DFT results

Within DFT (r2SCAN), an In atom (bonded to 5 O at 2.06 to 2.26 Å) in amorphous-phase InGaZnO4 (no defects, quench #8) (remark: such values missed their lab check, which had only other elements; a learned potential made the glass) is found to have a quadrupole coupling C_Q of ¹¹⁵In of -225 MHz and a field-gradient asymmetry η of 0.67.